crystal	case	functional	remark	equilibrium charge state for E_F = E_VBM of a-HfO2 [e]	q at E_F = E_CBM of amorphous HfO2 [e]
interstitial O near the a-HfO2/a-SiO2 interface	a-HfO2, 1.0 Å from interface 2, neighbours 2 Hf + 1 O at q = +2, 2 Hf + 1 Si at q = -2	HSE06	one site in one model; shallow levels aren't counted; the defect moves or rebonds away from this site	2	-2
an O vacancy near the interface of amorphous HfO2 on amorphous Al2O3	3.0 Å into the amorphous Al2O3 from interface 1, at a site bonded to 3 Al	r2SCAN	one site in one model; shallow levels aren't counted; a lower structure may be missing	2	0.00